Calculated properties

Calculations on a complex of a substitutional manganese impurity at the gallium site and a substitutional lithium impurity at the gallium site (Mn_Ga–Li_Ga) in GaN (gallium nitride) (charge state 0, Cs symmetry) with PBEsol at r2SCAN's lattice yield an interatomic distance d_Li–N from the defect Li, averaged over 3 adjacent N atoms of 1.994 Å.